Simulation summary

When Zr on Ga's site in β-Ga2O3 (space group C2/m) (charge +1, on the Ga site with 6 O at 1.94 to 2.07 Å) is calculated with DFT (r2SCAN) (remark: such values missed their lab check), the initial-state ΔE$_{B}$(O 1s), defective minus perfect crystal, for a single atom 2.0 Å from the defect centre (lower signed value of 2 site types there) is 0.63 eV, the initial-state ΔE$_{B}$(O 1s) w.r.t. perfect crystal (avg. of 2 atoms at r = 2.0 Å from defect center, higher-valued of 2 site types at this r) is 0.69 eV, the initial-state O 1s BE shift vs. pristine bulk (one atom, 2.1 Å from defect center) is 0.37 eV, the initial-state O 1s core-level binding-energy shift relative to the perfect crystal, averaged over 2 atoms 2.2 Å from the defect center is 0.40 eV and the initial-state O 1s BE shift vs. pristine bulk (one atom, 3.2 Å from defect center) is 0.56 eV.
When the vacancy–F complex (V$_{\mathrm{Si}}$–F$_{\mathrm{O}}$) in low quartz (silicon(IV) oxide) (charge state -1) is calculated with DFT (r2SCAN) (remark: such values missed their lab check), the initial-state O 1s BE shift vs. pristine bulk (one atom, 1.9 Å from defect center) is -2.42 eV, the initial-state O 1s BE shift vs. pristine bulk (one atom, 2.3 Å from defect center) is 0.89 eV, the initial-state O 1s BE shift vs. pristine bulk (one atom, 2.6 Å from defect center) is 0.90 eV, the initial-state ΔE$_{B}$(O 1s), defective minus perfect crystal, for a single atom 2.9 Å from the defect centre (lower signed value of 2 site types there) is -0.74 eV, the O 1s BE shift vs. defect-free bulk in the initial-state approximation (single atom 2.9 Å from the defect centre, higher-valued of 2 environments at this distance) is -0.60 eV and the initial-state O 1s BE shift vs. pristine bulk (one atom, 3.3 Å from defect center) is -0.62 eV.